Calculated properties

Task: estimate the HSE06 on r2SCAN geometries result for an extra Mo atom in amorphous GeO2 (charge +1, mean over cells) (remark: not checked against measurements; a learned potential made the glass; charge or spin leaves the guest in some cells; an electronic state is unsure; a lower path may be missing).
Answer: effective migration barrier over 10 Å, measured from the lowest site 4.86 eV

Task: estimate the rev-vdW-DF2//r2SCAN+rVV10 result for the reaction H* + H* → H2(g) (recombinative desorption) at two neighbouring atoms of a step's edge (Si-H and Si-H) on vicinal 4H-SiC(000-1) surface with bilayer steps and H termination (2.62 nm² simulation cell) (remark: r2SCAN+rVV10 missed its lab check on barriers; a spin crossing wasn't calculated).
Answer: energy barrier 2.96 eV, energy barrier of the reverse surface reaction, from adsorbed products -0.05 eV and overall energy barrier including desorption (largest rise from any state to a later one) 3.07 eV

Task: estimate the ωB97M-V//ωB97X-D3(BJ) result for the gas-phase dissociative electron attachment e⁻ + FeCpEt(CO) → FeCpEt⁻ + CO (remark: not checked against measurements; far from the other functionals; a ground state's spin is unsure).
Answer: Eth (thermochemical, 0 K) -0.08 eV

Q: What does rev-vdW-DF2//r2SCAN+rVV10 give for AlMe3 adsorbed on bare β-Ga2O3(010) (0.73 intact molecules per nm²) (remark: not checked against measurements; partly dissociated, with a bond stretched by over 18%; counts from the monomer, though the vapour can be largely dimers; the surface is metastable, as it has a lower form; at best metastable, as a reacted form is lower in r2SCAN+rVV10)?
A: The ΔE_ads (negative means binding) is -2.31 eV.

Q: What does r2SCAN on r2SCAN+rVV10 geometries give for one CH4 molecule in Si4O5N2 glass (one simulation cell's bottleneck, Si6N1O5 ring, centered 1.97 Å from the closest atom of the pristine glass, closest contact H···N = 2.04 Å) (remark: not checked against measurements; a learned potential made the glass)?
A: The energy barrier for permeation from the gas phase to the highest saddle point on the most favourable path through the glass is 3.13 eV and the energy barrier for diffusion along the easiest path through the glass (highest point minus lowest-energy site) is 3.17 eV.

Q: What does r2SCAN+rVV10 give for an MFM capacitor at V = 0 (film: Pca21 Hf0.5Zr0.5O2 (001), both electrodes: W (110)) (8 cation planes thick, ordered alloy, bcc W strained to fit the film, abrupt single-domain model, polarization counted from cubic fluorite, with Ti in place of all the outermost cations at its top interface, at the top electrode) (remark: this method missed its lab check; includes any change in the interface's bonding)?
A: The change in electron barrier height on polarisation reversal (pointing away from the electrode minus towards it) is -0.17 eV, the change in electron Schottky barrier height on polarization reversal, scaled to a thick film (P away from minus toward the electrode) is -0.16 eV and the eff. screening length is -0.013 angstrom.

Q: What does HSE06//r2SCAN+rVV10 give for AlN(10-10), with one OH on each top Al and one H on each top N, after adsorbing 8.6 HCl per nm² (in-plane supercell area: 0.93 nm2) (remark: a rebuilt layer, which a real surface needn't reach; the starting surface has a lower form)?
A: The change in the vacuum level from the unmodified surface, with potentials aligned deep in the slab is 1.57 eV.

Q: What does scalar-relativistic r2SCAN give for the chlorine–tellurium neutral-atom pair in isolation (lowest electronic state found, unrestricted calculation)?
A: The ⟨S**2⟩ at r = 2 Å is 0.76 and the ⟨S**2⟩ at r = 2.2 Å is 0.76.

Task: estimate the rev-vdW-DF2//r2SCAN+rVV10 result for the reaction [C2H3O2]* + Ti(NMe2)4 → NMe2* + [C2H3O2]Ti(NMe2)3 (Ti(NMe2)4 = tetrakis(dimethylamido)titanium) at a full inhibitor layer of acetic acid (bound by AcOH + NH2* → C2H3O2* + NH3; 4.3 per nm²) on amorphous Si3N4 with 4.3 NH2 and 4.3 NH per nm² (1.16 nm² cell) (remark: not checked against measurements; its edge-sharing tetrahedra may be unusually reactive; one patch of a glass that a learned potential made; the slab has a lower form).
Answer: transition-state energy relative to the separated reactants 2.33 eV, activation energy from the adsorbed state 3.05 eV, reaction energy from the separated reactants to the adsorbed products 0.79 eV and reaction energy between isolated reactants and isolated products -0.41 eV

Q: What does r2SCAN-D4//ωB97X-D3(BJ) give for the gas-phase EI fragmentation pathway Al(O)H + e⁻ → AlO + H⁺ + 2e⁻ (remark: not checked against measurements)?
A: The Eth (thermochemical, 0 K) is 16.56 eV.

Task: estimate the ωB97M-V//ωB97X-D3(BJ) result for gaseous VO(NH2) (name: amidooxovanadium).
Answer: energy of the optimised anion relative to the vertically formed anion -0.09 eV

Q: What does r2SCAN meta-GGA give for a Ga atom (bonded to 4 O; to 5 O without the defect; 2.40 Å from the defect) at an O vacancy holding one H (charge -1; as H on metal; the missing O was bonded to 2 Ga and 1 Zn; nearest metals Ga at 1.8 Å, Zn at 2.0 Å, Ga at 2.4 Å, Zn at 2.5 Å and Zn at 3.1 Å) in non-crystalline In–Ga–Zn oxide with [In]:[Ga]:[Zn] = 1:3:6 (remark: not checked against measurements; a learned potential made the glass; it may ionize in a larger cell; metals trap two of the electrons, and in HSE06 such forms are almost never as stable as charge +1; without the cell's charged background, about 0.2 eV higher per unit of positive charge; with the core hole its sign may differ)?
A: The initial-state Ga 1s core-level binding energy shift relative to the Ga average in the defect-free film is 0.01 eV and the initial-state Ga 1s core-level binding energy shift relative to the same atom in the defect-free structure is 0.04 eV.

Q: What does RPBE give for Nb (niobium) (space group Im-3m) (under uniaxial tension along [110], all other stress components relaxed) (remark: past the first instability in r2SCAN)?
A: The true stress σ at a tensile strain of 15% is 14.9 GPa, the true stress σ at a tensile strain of 17.5% is 17.6 GPa, the true stress σ at a tensile strain of 20% is 20.0 GPa, the true stress σ at a tensile strain of 22.5% is 21.9 GPa, the true stress σ at a tensile strain of 25% is 23.3 GPa and the true stress σ at a tensile strain of 27.5% is 24.6 GPa.

Q: What does r2SCAN meta-GGA give for a Ga atom (neighbours O at 1.82, 1.82 and 1.83 Å; nearest metal Zn at 2.75 Å; 2.15 Å from the defect) with the most spin in its sphere at an O vacancy (charge +1; the missing O was bonded to 1 In, 1 Ga and 1 Zn; nearest metals Zn at 1.7 Å, Ga at 2.1 Å, In at 2.5 Å, Ga at 3.2 Å and Ga at 3.5 Å) in amorphous InGaZnO4 (cooled at 270 K/ps) (remark: not checked against measurements; a learned potential made the glass; this method's Ga and In couplings were 30 to 70% too small in two measured radicals; the isotropic part lacks core polarization; this form is never the stable one in HSE06)?
A: The isotropic component of the ⁶⁹Ga hyperfine coupling tensor is 1042 MHz, the ⁶⁹Ga principal HFCC (smallest in magnitude) is 981 MHz, the intermediate-magnitude ⁶⁹Ga A-tensor principal component is 982 MHz and the principal ⁶⁹Ga hyperfine coupling constant of largest magnitude is 1162 MHz.

Task: estimate the scalar-relativistic r2SCAN result for the yttrium–lutetium neutral-atom pair in isolation (classical trajectories on the repulsive branch of the lowest potential curve found, Y impinging on stationary Lu, laboratory impact energy) (remark: not checked against measurements).
Answer: elastic stopping cross section at 151 eV 334 eV Å², elastic stopping cross section at 452 eV 644 eV Å², elastic stopping cross section at 1508 eV 1220 eV Å² and elastic stopping cross section at 4524 eV 2040 eV Å²

Q: What does PBEsol on rescaled r2SCAN geometries give for cleavage through a sheet of interstitial H in the (111) plane of C (space group Fd-3m) (18.24 H per nm² or 1 per primitive cell of the plane, neutral cell, cut between atomic planes 1.54 Å apart) (remark: not checked against measurements; the guests by themselves already part the crystal)?
A: The change in relaxed cleavage energy per hydrogen atom (energy of segregation from the crystal to the cleaved surface, negative means embrittlement) is -3.79 eV, the relative change in relaxed work of separation with respect to the pure crystal is -98.5 % and the ideal work of separation to form two relaxed surfaces is 0.168 J m⁻².